At the DFT (LDA) level, rhombohedral In5N2As3 (space group R3m) ([0001] axis strained uniaxially by +0.8%) shows a computed bandgap of 0.0 eV.